Computed values

With DFT-LDA, we obtain for C7H7NO3S (#2) (at 6 GPa) a calculated band gap of 1.21 eV.